Simulation summary

## a free-standing (112) film of 8 cation layers cut from tetragonal (P42/nmc) Hf0.5Zr0.5O2, indexed on a 3.6 × 3.6 × 5.2 Å cell, Hf and Zr in alternate planes, with 3 × (O added as a peroxide) on each face per 37 Å² cell
LDA on r2SCAN+rVV10 geometries results
remark: not checked against measurements
absolute value of the vacuum-level discontinuity across the film: 0.17 eV